Simulation summary

Be2SnGeP4 in I-4, no. 82 by DD-RSH-CAM -> calculated band gap 1.65 eV
Cu2ZnSiS4 in Pmn21, +0.75% uniaxial strain along [001] by evGW0@r2SCAN -> calculated band gap 2.45 eV [experiment: unstrained Cu2ZnSiS4 (orthorhombic wurtz-stannite, Pmn21): optical gap 3.25 eV (optical band edge)]